Simulation summary

[r²SCAN] B2 HfRu [Pm-3m], (111) surface, ending in Ru over Hf: work function = 4.12 eV
[r²SCAN] Al12Si [Im-3], (110)-oriented surface, outermost layer Al, subsurface 2 Al: work function = 4.16 eV
[r²SCAN] MnP-type SnPd, (101)-oriented surface, outermost layer Sn, subsurface Pd2Sn: work function = 4.53 eV
[r²SCAN] YbNaS2 [R-3m], (10-11)-oriented surface, outermost layer half a layer of Na, subsurface S: work function = 4.93 eV
[r²SCAN] ZnPt2LaSi [P4/nmm], (112)-oriented surface, outermost layer Si, subsurface Pt: work function = 3.74 eV
[r²SCAN] Ag2BaGe2 [I4/mmm], (001)-oriented surface, outermost layer Ba, subsurface Ge: work function = 1.90 eV
[r²SCAN] PrPdSn [P-62m], (0001) surface, ending in Pr3Pd over Pd2Sn3: work function = 3.04 eV
[r²SCAN] Co2MgB2 [I4/mmm], (101)-oriented surface, outermost layer Mg, subsurface Co: work function = 3.67 eV
[r²SCAN+rVV10] SnCdAsP [R3m], (01-12)-oriented surface, outermost layer half a layer of Cd, subsurface Sn: work function = 4.11 eV
[r²SCAN] Al3AgCa3Ge2 [P-62m], (11-21)-oriented surface, outermost layer half a layer of AgAl, subsurface Ca: work function = 3.37 eV
[r²SCAN] Y5MgZn4 [P4/mmm], (101) surface, ending in YZn over YZn and YMg: work function = 3.54 eV
[r²SCAN+rVV10] LaSbS [P4/nmm], (001)-oriented surface, outermost layer S, subsurface La: work function = 4.44 eV